Simulation summary

Task: estimate the r²SCAN result for the (10-10) surface of IrGa2 (P-62m) (6.1 Å film).
Answer: mean distance to the nearest neighbour 2.508 Å, distance between the film's outermost nuclei 4.566 Å and shortest distance between two atoms 2.478 Å

Task: estimate the r²SCAN result for the (10-10) surface of Y3Pd2Zn (P-3m1) (12.8 Å film).
Answer: mean distance to the nearest neighbour 2.903 Å, distance between the film's outermost nuclei 11.46 Å and shortest distance between two atoms 2.742 Å

Q: What does HSE06+D3 give for a freestanding sheet of monoclinic WMoS3Se (P2/m, monoclinic) (2 ML)?
A: The mean distance to the nearest neighbour is 2.406 Å, the height between the outermost atoms is 9.624 Å and the mean spacing of the layers is 6.462 Å.

Task: estimate the r²SCAN result for the (110) surface of Y5CuTe4 (I4/m) (6.7 Å film).
Answer: mean distance to the nearest neighbour 2.872 Å, distance between the film's outermost nuclei 5.615 Å and shortest distance between two atoms 2.618 Å

Task: estimate the r²SCAN result for the (110) surface plane of tetragonal Co4ZnAl5 (P4/mmm, tetragonal) (4.0 Å slab).
Answer: mean distance to the nearest neighbour 2.449 Å, distance between the film's outermost nuclei 2.158 Å and shortest distance between two atoms 2.410 Å

Task: estimate the HSE result for the (010) surface plane of orthorhombic Ag2GeSSe2 (Cmc2_1, orthorhombic) (7.1 Å slab).
Answer: mean distance to the nearest neighbour 2.365 Å, distance between the film's outermost nuclei 4.632 Å and shortest distance between two atoms 2.106 Å

Q: What does HSE give for the (101) surface of Ag2HgI4 (I-42m) (11.3 Å film)?
A: The mean distance to the nearest neighbour is 2.785 Å, the distance between the film's outermost nuclei is 10.46 Å and the shortest distance between two atoms is 2.755 Å.

Task: estimate the r²SCAN result for the (001) surface plane of tetragonal BaRh4Sn6 (I-42m, tetragonal) (4.8 Å slab).
Answer: mean distance to the nearest neighbour 2.697 Å, distance between the film's outermost nuclei 4.066 Å and shortest distance between two atoms 2.629 Å

Q: What does r²SCAN give for the (101) surface of FeRh3Al2 (P4/mmm) (11.2 Å film)?
A: The mean distance to the nearest neighbour is 2.511 Å, the distance between the film's outermost nuclei is 10.04 Å and the shortest distance between two atoms is 2.437 Å.

Task: estimate the r²SCAN result for the (11-20) surface plane of rhombohedral Ba2IrNiZn6 (R-3m, rhombohedral) (6.6 Å slab).
Answer: mean distance to the nearest neighbour 2.561 Å, distance between the film's outermost nuclei 5.460 Å and shortest distance between two atoms 2.384 Å

Q: What does r²SCAN give for the (100) surface plane of monoclinic Pt3Au2Cu4 (C2/m, monoclinic) (12.0 Å slab)?
A: The mean distance to the nearest neighbour is 2.609 Å, the distance between the film's outermost nuclei is 10.59 Å and the shortest distance between two atoms is 2.570 Å.

Task: estimate the GGA-PBEsol result for a (10-11)-oriented film of Ta6Mo (~8 Å thick ({653} of the parent cubic lattice), outermost Ta replaced by Hf).
Answer: mean distance to the nearest neighbour 2.710 Å, height between the outermost atoms 7.694 Å and distance from a replaced site to the nearest atom of the rest of the film 2.805 Å